compound; symmetry; functional; density of states at the Fermi level [per eV per atom]
tetragonal DyTi2Ga4; I4/mmm, No. 139; r2SCAN; 0.51
monoclinic platinum monogermanide; C2/m, No. 12; r2SCAN; 0.27